Co2AlSi (Fm-3m, #225); HSE06; calculated band gap: 0.00 eV
Fe7PtNi6 (P4/mmm, #123); HSE06 (remark: doubtful: it relaxed to a cell whose proportions differ from the given one's by over 8%); DOS within ~0.4 eV of E_F: 0.344 states/eV per atom; spin polarization near the Fermi level: -35.15 %; largest local spin magnetic moment μ_spin: 3.455 μB
Lu6Al2N (Fm-3m); PET-OMAD-S (machine-learned potential); bulk elastic modulus: 72 GPa
Sr2Pd4Zn3In (P-4m2, #115), neutral Zn vacancy defect (Vac_Zn) (5-fold site), supercell size: 30 atoms; HSE06; DOS within ~0.4 eV of E_F: 0.320 states/eV per atom
Ti6Al2C (Fm-3m, #225); PBEsol; enthalpy of formation: -0.44 eV/atom
Ru3IrNiAl5 (P4mm, #99), Pt on the Ni site (Pt_Ni), site fraction 1/4; AM05; DOS within ~0.4 eV of E_F: 0.499 states/eV per atom
Mn3Co3Si2 (R3m), (11-20) surface, 3.9 Å film; HSE06 (remark: doubtful: it includes the strain energy of another functional's geometry); surface energy per unit area: 1.42 J/m2
Cd2HgTe3(010) (Imm2, #44), 6.9 Å thick layer; optB86b-vdW (remark: doubtful: it includes the strain energy of another functional's geometry); surface energy per unit area: 0.36 J/m2
delta-Pd2Al3, Si on the Pd site (Si_Pd), site fraction 1/18; r2SCAN; ΔE_sub: 2.59 eV
YZn2O6 (P-31m, #162); PBEsol; DOS within ~0.4 eV of E_F: 1.231 states/eV per atom
Rb2NaLaF6 (I4/m, #87); HISS (remark: doubtful); harmonic mean of the directional hole effective masses: 6.320 m_e
Fr2VOF5(100) (I4mm, #107), 9.5 Å thick layer; HISS+SOC (remark: doubtful: it includes the strain energy of another functional's geometry); surface energy per unit area: 0.12 J/m2
Ca2Nb2O7 (C2/m), (110) surface, 16.4 Å film; r2SCAN; calculated band gap: 4.22 eV; vs lab value: bulk Ca2Nb2O7 (phase not stated): band gap = 4.3 eV (powder)
YSc4Pd5 (P4/mmm, #123); r2SCAN+SOC; DOS within ~0.2 eV of E_F: 0.538 states/eV per atom
In10AlGaP12 (Cm, #8); PET-OMat-S (machine-learned potential); polycrystalline longitudinal sound velocity: 4.897 km s⁻¹; v_t (polycrystal): 2.744 km s⁻¹; Debye temperature Θ_D from the average sound velocity: 309.2 K
In2AlPAs2 (P3m1, #156), neutral In vacancy defect (Vac_In) (site 3 of 4), 48-atom host supercell, chemical potentials taken from the elemental phases; PET-OMat-S (machine-learned potential); formation enthalpy: 2.69 eV
CuIrCl6 (C2/m, #12), neutral Ir vacancy defect (Vac_Ir), 32-atom host supercell, chemical potentials taken from the elemental phases; PBEsol (remark: doubtful: it includes the strain energy of another functional's geometry); formation enthalpy: 3.63 eV
Sc4CoPd2Zn (R-3m, #166), neutral O interstitial (O_i), 32-atom host supercell, chemical potentials taken from the elemental phases; BEEF-vdW (remark: doubtful: it includes the strain energy of another functional's geometry); formation enthalpy: -3.28 eV
TiPtAu (P4/nmm, #129); HSE06; DOS within ~0.2 eV of E_F: 0.274 states/eV per atom
CaNi4O8 (R-3m, #166), Cu on the Ni site (Cu_Ni) (site 1 of 2), site fraction 1/8; r2SCAN (remark: doubtful: it includes the strain energy of another functional's geometry); ΔE_sub: 1.43 eV
Sn2Pt2S5Se3 (P3m1, #156); r2SCAN+rVV10; calculated widest DOS gap near the Fermi level E_F: 0.544 eV; calculated electronic gap between occupied and empty levels: 0.544 eV
A15 V3Ir (Pm-3n, #223), Zr on the vanadium site (Zr_V), site fraction 1/24; N12; DOS within ~0.4 eV of E_F: 0.891 states/eV per atom
TiV5, (110) slab, ~14 Å thick ({211} of the parent cubic lattice); r2SCAN; vacuum work function: 3.86 eV
scandium monoselenide (P63/mmc, #194); PBEsol; DOS within ~0.4 eV of E_F: 0.474 states/eV per atom